First-principles data

At the PBEsol (partly with r²SCAN force constants) + T-matrix and Boltzmann transport level, substitutional F on the P site in zincblende InP (charge state +2, off-center F, free-carrier scattering neglected) (remark: the same calculation in r2SCAN missed its lab check on dopants that give free carriers; the defect's scattering is probably a little low; rough, as an atom is too loosely held to be harmonic) shows a threshold defect concentration (lowering the lattice thermal conductivity at 300 K by 10%) of 4.2e+17 cm⁻³ and a threshold defect concentration (lowering the lattice thermal conductivity at 300 K by 50%) of 1.1e+19 cm⁻³.

According to HSE06 (partly with r²SCAN force constants) + T-matrix and Boltzmann transport, substitutional Zr on the C site in beta-SiC (q = +2, Zr displaced from the lattice site on relaxation, similar to a vacancy–interstitial complex, without phonon–carrier scattering) (remark: the same calculation in r2SCAN missed its lab check on dopants that give free carriers; the defect's scattering is probably a little low; may not be converged in the phonon mesh; from a small supercell, whose images affect the defect strongly) has a threshold defect concentration (lowering the lattice thermal conductivity at 300 K by 10%) of 1.2e+18 cm⁻³ and a threshold defect concentration (lowering the lattice thermal conductivity at 300 K by 50%) of 2.4e+19 cm⁻³.